DFT results

strontium sulphite (P21/m), selenium on the sulfur site (Se_S), 1 in 6 / PBE0 / calculated widest band gap in the vicinity of the Fermi level 6.325 eV / calculated energy gap between occupied and unoccupied states 6.325 eV
Sn2PtS4Se2, antimony on the selenium site (Sb_Se) in a sheet, 1 in 6 / RPBE (remark: doubtful: it includes the strain energy of another functional's geometry) / substitution energy 1.16 eV
GeSi5P7N (Pm) / DFT (PBE) / average distance from N to its 3 nearest neighbors 1.771 Å / average distance from P to its 3 nearest neighbors 2.282 Å
SnSi2Ge3 (P3m1), neutral antisite germanium on the tin sublattice (Ge_Sn), 24-atom cell, from the pure elements / DFT (PBEsol) / formation energy -0.25 eV
ordered Hf0.2Ti0.8N (R-3m) / WC / N(E) within ~0.4 eV of E_F 0.396 states/eV per atom
TiSn3S6Se2 (Cm), chlorine on the selenium site (Cl_Se) (next to 2 Sn and 1 Ti), 1 in 4 / PET-MAD-S 1.6 (machine-learned potential) / substitution energy -1.28 eV
diantimony tritelluride (R-3m), freestanding sheet, 1 layer / r2SCAN+rVV10 / electron affinity 4.10 eV
Ta2NbC3 (I4/mmm), (001) slab, 13.5 Å film / DFT (PBE) / work function φ 3.72 eV
ordered PbS0.25Se0.25Te0.5 (C2/m), (010) slab, 6.6 Å film / DFT (PBEsol) / ⟨d_NN⟩ 2.941 Å / z_max − z_min of the slab's atomic positions 4.601 Å / smallest interatomic separation 2.784 Å
NbMoS4 (P-3m1), arsenic on the sulfur site (As_S) (site 4 of 4), 12.5% As / r2SCAN+D3(BJ) (remark: doubtful) / N(E) within ~0.4 eV of E_F 0.565 states/eV per atom
Mo3Si5C8 (P3m1), N substituting for C (site 4 of 8), 12.5% N / r2SCAN meta-GGA / N(E) within ~0.4 eV of E_F 0.397 states/eV per atom
titanium monosilicide (Cmmm), (010) slab, 8.3 Å film / r2SCAN meta-GGA / γ_surf 1.19 J m-2